Simulation summary

Calculations on TiSnSrBaO6 (Pmmm) (+1.5% uniaxial strain along [001], other dimensions held) with DFT (PBEsol) yield a strain energy per atom of 2.514 meV/atom and a uniaxial stress σ (positive in tension) of 4.447 GPa. With EAM (force field), we obtain for hcp Ni (-1.5% biaxial strain in the (0001) plane) a strain energy per atom of 6.440 meV/atom and a mean in-plane stress (negative in compression) of -6.586 GPa. With PBE+D3(BJ), we obtain for HfSnPtSe6 (P3m1) (+1% uniaxial strain along [1-100]) a strain energy per atom of 0.723 meV/atom and a uniaxial stress σ (positive in tension) of 1.024 GPa. With SevenNet-0 (machine-learned potential), we obtain for Cd2ZnSSe2 (Cm) (-1% biaxial strain in the (100) plane) a strain energy per atom of 1.027 meV/atom and a mean in-plane stress (negative in compression) of -0.622 GPa. Calculations on Sc2Ca2CAs2 (P-6m2) (+1.2% uniaxial strain along [0001]) with DFT (r2SCAN) yield a strain energy per atom of 1.247 meV/atom and a uniaxial stress σ (positive in tension) of 1.462 GPa. With optB88-vdW, we obtain for GaInS2 (P-6m2) (+1.5% biaxial strain in the (0001) plane) a strain energy per atom of 3.683 meV/atom and a mean in-plane stress (negative in compression) of 1.410 GPa. Calculations on Ga2InAlS6 (R3) (+2.4% biaxial strain in the (0001) plane, other dimensions held) with PET-OMat-S (machine-learned potential) yield a strain energy per atom of 13.27 meV/atom and a mean in-plane stress (negative in compression) of 4.314 GPa. With Stillinger-Weber (force field), we obtain for ZnHg6SeTe6 (R3m) (+1% biaxial strain in the (0001) plane) a strain energy per atom of 1.510 meV/atom and a mean in-plane stress (negative in compression) of 0.744 GPa.